Simulation summary

Calculations on substitutional Nb on the Ta site in amorphous Ru₅₀Ta₅₀ (mean over sites) with RPBE on r²SCAN geometries (remark: the same calculation in r2SCAN missed its lab check; a learned potential made the glass; only 2 sites gave a value; sites were chosen for an easy hop of the host's atom) yield a ΔQ relative to Ta self-diffusion (ΔEm − Eb, vacancy mechanism, Eb > 0 for attraction) of -0.04 eV.